DFT results

[r2SCAN ΔSCF on r2SCAN+rVV10 geometries] Si(100)-(2×1), with one H on each dimer atom, surface Si atom (bonded to H and 2 Si, and to C of the adsorbate; 0.1 Å above the adsorbate-free surface's top heavy atom) beside reacted acetic acid (inserted into a surface Si-Si bond), coverage 0.85 per nm² (remark: other products may be lower): core-level Si 2p3/2 binding energy (from the vacuum level of the adsorbate-free surface, calibrated to one measured line) = 104.32 eV, core-level Si 2p3/2 binding-energy shift (relative to the substrate's own line) = 0.47 eV, initial-state part of the Si 2p3/2 shift (relative to the substrate's own line) = 0.01 eV, final-state (screening) part of the Si 2p3/2 shift (relative to the substrate's own line) = 0.46 eV
[r2SCAN+rVV10] clean C54-TiSi2(001), MoCl5 adsorbed on a full inhibitor layer of butanethiol (bound by BuSH → C4H9S* + H*; 5.1 per nm²), 1.57 nm² cell (remark: not checked against measurements; the adsorbed precursor is ionized, so this holds only at about one per cell; the slab has a lower form): molecular adsorption energy (negative if bound) = -1.62 eV
[r2SCAN] molybdenum interstitial in hydrogenated silicon nitride glass (SiN:H), 20 at.% hydrogen, Fermi level at mid-gap (remark: not checked against measurements; the glass is a bond-switching model; no lower charge was tried): most stable charge state = 0.00 e
[PBE0-D3(BJ)//ωB97X-D3(BJ)] reaction Mo(CO)3(PF3)(g) → Mo(CO)2(PF3)(g) + CO(g) (remark: not checked against measurements): bond dissociation energy at 0 K = 1.70 eV
[r2SCAN+rVV10//rev-vdW-DF2] decomposition of adsorbed SiH2OH to adsorbed SiH2 and adsorbed OH on the Ru(0001) surface (remark: the same calculation in rev-vdW-DF2 missed its lab check; a bond is so stretched that an adsorbate may be little more than its pieces; the barrier may be far too high, as the path may not begin at the reactant's lowest pose): activation barrier from the adsorbed reactant = 1.17 eV
[LDA] tetragonal ZrO2 in P42/nmc with Al at 3.12% and Y at 3.12% of the cation sites and O vacancies at 1.56% of the O sites for charge neutrality, stress-free, one quasi-random Zr30AlYO63 cell (remark: the same calculation in r2SCAN+rVV10 missed its lab check): energy relative to the polar Pca21 phase = -24.1 meV per formula unit
[transition-state theory on RPBE with r2SCAN+rVV10's prefactor] a single Au adatom on Mo(110) (remark: the same calculation in r2SCAN+rVV10 missed its lab check on barriers): rate per path of hopping in the easiest direction (25 °C) = 9.5e+08 s⁻¹, rate per path of hopping in the easiest direction (100 °C) = 3.5e+09 s⁻¹, rate per path of hopping in the easiest direction (250 °C) = 1.6e+10 s⁻¹
[r2SCAN ΔSCF on r2SCAN+rVV10 geometries] pristine cobalt (0001) substrate, Si atom (in C2H6Si; bonded to 2 C, and to 2 Co of the surface) of the adsorbed product of the step SiMe3* → SiMe2* + Me* (earlier: SiMe3(NMe2) dissociates at its bond to NMe2), coverage 1.19 per nm² (remark: not checked against measurements; the product may have lower forms): core-level Si 2p3/2 binding-energy shift (relative to Si bonded to N and 3 C in gaseous SiMe3(NMe2), after adding the adsorbate-free surface's work function) = -1.77 eV, initial-state part of the Si 2p3/2 shift (relative to Si bonded to N and 3 C in gaseous SiMe3(NMe2), after adding the adsorbate-free surface's work function) = 1.64 eV, final-state (screening) part of the Si 2p3/2 shift (relative to Si bonded to N and 3 C in gaseous SiMe3(NMe2), after adding the adsorbate-free surface's work function) = -3.41 eV
[HSE06] C on B's site beside an adatom of H in free-standing monolayer h-BN (remark: such sites, shapes and spins missed their lab check): net spin moment (charge +2) = 0.0 μB, distance from the C atom to its nearest neighbour, N (charge +2) = 1.33 Å, Bader charge of the C atom (charge +2) = 1.50 e, distance from the H atom to its nearest neighbour, N (charge +2) = 1.03 Å, Bader charge of the H atom (charge +2) = 0.46 e, net spin moment (charge +1) = 1 μB
[rev-vdW-DF2//r2SCAN+rVV10] α-cristobalite SiO2(101) with 4.9 single silanols per nm², reaction O-Ru(EtCp)* + H2O + H2O → O-Ru(OH)* + EtCpH + H2O (co-reactant's ligand exchange; following O-H* + Ru(EtCp)(dmpd) → O-Ru(EtCp)* + Hdmpd; the grafted Ru is bonded to one O and one OH of the surface; dmpd = 2,4-dimethylpentadienyl), 1.63 nm² cell (remark: not checked against measurements; other bonds change too): reaction energy (from the separated reactants to the separated products) = 2.85 eV
[optB88-vdW//rev-vdW-DF2] F atom transfer from adsorbed SiHF to the Si-terminated (112) surface of tetragonal WSi2, leaving SiH* (remark: the same calculation in rev-vdW-DF2 missed its lab check; the surface itself rearranges): activation barrier from the adsorbed reactant = 0.67 eV
[rev-vdW-DF2] layer of N adatoms on Si-terminated RhSi (011) (MnP-type, axes b < a < c), 1.58 nm² cell (remark: the surface itself rearranges; at best metastable in rev-vdW-DF2; lies above a mixture of thinner and denser layers in rev-vdW-DF2; the program warned about an electronic state): work function (13.3 per nm²) = 5.80 eV, mean Bader charge per adsorbate (13.3 per nm²) = -1.64 e
[r2SCAN] 2H-WSe2 [P63/mmc], Cl on Se's site next to a vacancy of Se, 2H polytype, at the measured lattice, charge -1, atom: Cl with 3 W at 2.43 to 2.45 Å, part of the defect: Bader charge of Cl (ground state) = -0.58 e
[PBE0-D3(BJ)/SMD//B3LYP-D4] cleavage of the Nb–O bond by H2O2 (O–O bond retained) in water for the NbO(OH)2-ONbO(OH)2 cluster model of Nb2O5, 3 further explicit waters, etchant at 1 mol/L, a path on which the metal first binds the new group (remark: this method missed its lab check; in ωB97M-V/SMD it lies below a neighboring minimum, so is no barrier from that side; includes the metal's uptake of water; the metal may hold too few waters; forms with a further bridge, which can be much lower, were left out): Gibbs energy of the first transition state relative to the separated reactants (Nb-O forms, 25 °C) = 14.7 kJ/mol, Gibbs energy of the third transition state relative to the separated reactants (Nb-O forms and H transfer, 25 °C) = -5.0 kJ/mol
[ωB97M-V without VV10//ωB97X-D3(BJ)] gaseous NO3, name: the neutral radical of the nitrato ligand (remark: not checked against measurements): mean static electronic polarizability = 4.19 Å³
[HSE06-D3//r2SCAN+rVV10] Ti(OiPr)4 adsorbed on fluorinated monoclinic HfO2(-111), with 18.3 F per nm², coverage 0.57 per nm², intact (remark: not checked against measurements; the surface is metastable, as it has a lower form; a bond of the surface opens): adsorption energy (negative if bound) = -2.65 eV
[ωB97M-V//ωB97X-D3(BJ)] gaseous SiCl3(NHtBu), name: (tert-butylamino)trichlorosilane: N 2p share of the orbital emptied by vertical ionization = 68 %, C 2p share of the orbital emptied by vertical ionization = 14 %, Cl 3p share of the orbital emptied by vertical ionization = 10 %, root-mean-square radius of the orbital emptied by vertical ionization = 1.7 Å
[HSE06] sinoite (disilicon dinitride oxide), Ge_Si center, in its lowest form at each charge (remark: not checked against measurements): change in formation energy at a hydrostatic volume change of -1.5% (charge 0) = 55 meV, change in formation energy at a hydrostatic volume change of +1.5% (charge 0) = -62 meV, change in formation energy at -2% biaxial strain in the (001) plane (charge 0) = 101 meV, change in formation energy at +2% biaxial strain in the (001) plane (charge 0) = -163 meV, change in formation energy at -1% strain under uniaxial stress along [100] (charge 0) = 26 meV, change in formation energy at +1% strain under uniaxial stress along [100] (charge 0) = -30 meV
[r2SCAN] In2O3 (amorphous), O atom (bonded to 4 In; 3.28 Å from the defect) at an O vacancy holding one H (charge +1; as H on metal; the missing O was bonded to 3 In; nearest metals In at 2.3 Å, In at 2.7 Å, In at 2.8 Å, In at 2.8 Å and In at 3.6 Å) (remark: not checked against measurements; a learned potential made the glass; without the cell's charged background, about 0.2 eV higher per unit of positive charge; with the core hole its sign may differ): initial-state O 1s binding-energy shift (relative to its element's mean in the defect-free film) = 0.31 eV, initial-state O 1s binding-energy shift (relative to the same atom without the defect) = 0.10 eV
[BEEF-vdW on rev-vdW-DF2 geometries] clean alpha-Al2O3 (0001), ordered monolayer of the phosphonic acid C12H27O3P (R-PO(OH)2 → RPO3H* + H*, R = dodecyl, H* on a surface anion), 3.41 molecules per nm², 2 per cell (remark: this kind of calculation missed its lab check; such changes were mostly too negative; protons moved, so the layer isn't quite the equation's product; includes a rearrangement of the surface): change in work function on coating (the step in the vacuum level, with no band bending) = -0.54 eV
[PBE0-D3(BJ)] gas-phase reaction CoCl2(NH2Me) → CoCl2 + MeNH2 (remark: this method missed its lab check): bond dissociation enthalpy at 298 K = 117.4 kJ/mol, reaction entropy at 298 K and 1 bar = 125 J/(mol K)
[B2GP-PLYP-D3(BJ)//ωB97X-D3(BJ)] the gas-phase dissociative ionization e⁻ + InCl3(AsH3) → InCl3⁺ + AsH3 + 2 e⁻ (remark: not checked against measurements): thermochemical threshold energy at 0 K = 11.69 eV
[r2SCAN] cubic aluminium [Fm-3m], (111) cleavage with Y replacing Al atoms at the fracture plane, 3.63 Y per nm² or 1 per 4 primitive cells of the plane, neutral cell, cut between atomic planes 2.30 Å apart (remark: not checked against measurements): change in the rigid work of separation per Y atom (from the pure crystal's) = -0.11 eV, peak traction (in rigid separation) = 12.4 GPa, relative change in the peak traction (from the pure crystal's) = -8.8 %
[optB88-vdW//r2SCAN+rVV10] wurtzite CoO(0001) with 5.7 bridging OH per nm² (a model of cobalt's native oxide), reaction O-H* + Mo(NMe2)4 → O-Mo(NMe2)3* + HNMe2 (Mo(NMe2)4 = tetrakis(dimethylamido)molybdenum), 1.40 nm² cell (remark: r2SCAN+rVV10 missed its lab check on barriers; a spin crossing wasn't calculated; its electronic state is in doubt; this method nearly closes the oxide's gap): transition-state energy (relative to the separated reactants) = -1.40 eV